DFT results

DFT-HSE06 run on tetragonal PbTiO3 (P4mm), interstitial Pd (remark: this charge state isn't settled) finished: nearest-neighbour Pd–O distance, charge state +3 = 1.97 Å